Calculated properties

According to DFT (r2SCAN), ZnCdMgS3 (space group Cm, #8) has an energy of formation of -1.2 eV/atom.
At the r2SCAN+D3(BJ)-ATM level, CuTiZr2 (space group P4/mmm, #123) shows an energy of formation of -0.1 eV/atom.
At the MACE-MPA-0 (machine-learned potential) level, ordered BaIn0.5Ga1.5O4 (space group R-3m, #166) shows an energy of formation of -2.0 eV/atom.
According to OFR2, AlRe8TiZr2 (space group P3m1, #156) (remark: doubtful: it includes the strain energy of another functional's geometry) has an energy of formation of -0.2 eV/atom.
According to hybrid DFT (HSE06), AuPd2Y3Mg3 (space group P-62m, #189) (remark: doubtful: it includes the strain energy of another functional's geometry) has an energy of formation of -0.8 eV/atom.
At the hybrid DFT (HSE06) level, Al10Co2NiTi (space group I4/mmm, #139) (remark: doubtful: it includes the strain energy of another functional's geometry) shows an energy of formation of -0.3 eV/atom.
At the r2SCAN+rVV10 level, Al3CoRhIr (space group P4mm, #99) shows an energy of formation of -0.9 eV/atom.
At the DFT (r2SCAN) level, Mg2CdHgTeSe3 (space group P1) shows an energy of formation of -0.9 eV/atom.
At the r2SCAN+D3(BJ) level, Ti2Al2GeO9 (space group C2/m, #12) shows an energy of formation of -2.8 eV/atom.
At the hybrid DFT (HSE06) level, FeAl6Si2 (space group P-62m) (remark: doubtful: it includes the strain energy of another functional's geometry) shows an energy of formation of 0.0 eV/atom.
At the PET-OMat-S (machine-learned potential) level, Ag2Sr2Ge (space group C2/c, #15) shows an energy of formation of -0.4 eV/atom.
According to WC, IrBiS (space group P213) (remark: doubtful: it includes the strain energy of another functional's geometry) has an energy of formation of -0.3 eV/atom.